DFT results

Mg2Cd3Se5 (Cmc21), ion: Mn2+ by r2SCAN+U, scaled to measurement => r²SCAN+U emission energy E$_{em}$ of Mn²⁺ 2.283 eV
(H$_3$O)MgZr$_2$(HSO$_4$)(SO$_4$)$_5$·3H$_2$O (P1) by r2SCAN+U, scaled to measurement => r²SCAN+U emission energy E$_{em}$ of Mn²⁺ 1.93 eV
Mg$_4$HgS$_5$ (magnesium mercury sulfide) (R3m) by r2SCAN+U, scaled to measurement => r²SCAN+U emission energy E$_{em}$ of Mn²⁺ 2.27 eV
MgZn$_2$S$_3$ (magnesium zinc sulfide) (Cmc2$_1$), ion: Mn2+, site: Zn by r2SCAN+U, scaled to measurement => r²SCAN+U emission energy E$_{em}$ of Mn²⁺ 2.26 eV
Mg$_4$ZnO$_5$ (magnesium zinc oxide) (I4/m) by r2SCAN+U, scaled to measurement => r²SCAN+U emission energy E$_{em}$ of Mn²⁺ 1.69 eV
scheelite-type CaMoO$_4$ by r2SCAN+U, scaled to measurement => r²SCAN+U emission energy E$_{em}$ of Mn²⁺ 2.24 eV
GeMgO$_6$Te (P312) by r2SCAN+U, scaled to measurement => r²SCAN+U emission energy E$_{em}$ of Mn²⁺ 2.08 eV
Mg$_3$ZnS$_4$ (magnesium zinc sulfide) (Pm$\bar{3}$m) by r2SCAN+U, scaled to measurement => r²SCAN+U emission energy E$_{em}$ of Mn²⁺ 1.54 eV
LiCaAlF$_6$ (lithium calcium aluminum fluoride) (P$\bar{3}$1c) by r2SCAN+U, scaled to measurement => r²SCAN+U emission energy E$_{em}$ of Mn²⁺ 2.38 eV
rock-salt MgS (Fm$\bar{3}$m) by r2SCAN+U, scaled to measurement => r²SCAN+U emission energy E$_{em}$ of Mn²⁺ 1.89 eV
Li2ZnSiS4 (I-4) by r2SCAN+U, scaled to measurement => r²SCAN+U emission energy E$_{em}$ of Mn²⁺ 2.02 eV
malayaite (CaO$_5$SiSn) by r2SCAN+U, scaled to measurement => r²SCAN+U emission energy E$_{em}$ of Mn²⁺ 2.08 eV
CaTeO3 (P21) by r2SCAN+U, scaled to measurement => r²SCAN+U emission energy E$_{em}$ of Mn²⁺ 1.85 eV
Mg$_2$Na$_3$O$_6$Sb (C2/m) by r2SCAN+U, scaled to measurement => r²SCAN+U emission energy E$_{em}$ of Mn²⁺ 1.63 eV
Mg$_3$ZnO$_4$ (magnesium zinc oxide) (P$\bar{4}$3m) by r2SCAN+U, scaled to measurement => r²SCAN+U emission energy E$_{em}$ of Mn²⁺ 2.52 eV
TlCaCl$_3$ (thallium calcium chloride) (Cmcm) by r2SCAN+U, scaled to measurement => r²SCAN+U emission energy E$_{em}$ of Mn²⁺ 2.09 eV